Computed values

[r²SCAN + transition-state theory with r²SCAN vibrations] Pd2Si (space group P-62m), 0.2 at.% excess Pd (remark: this method missed its lab check on diffusion in compounds; the vibrations may not be converged with the k-points; a lower path may exist; may not be converged with the cell's size; the crystal distorts easily, so it may depend on the cell; may be far off, as the crystal is nearly unstable): common logarithm of the basal-plane net-transport diffusivity (not the tracer value) of whole formula units in cm²/s at 100 °C = -34.4, common logarithm of the basal-plane net-transport diffusivity (not the tracer value) of whole formula units in cm²/s at 300 °C = -23.9, common logarithm of the basal-plane net-transport diffusivity (not the tracer value) of whole formula units in cm²/s at 400 °C = -21.1, D0,⟂c(formula unit), net transport, not tracer = 2e-05 cm²/s